{"formula": "Ag2SeO4", "sg": "#70", "case": "Zn substitutional on Ag (Zn_Ag), 1 out of 8", "xc": "r2SCAN", "theoretical largest energy gap near the Fermi level [eV]": 0.568, "theoretical gap between the highest occupied and lowest unoccupied levels [eV]": 0.000}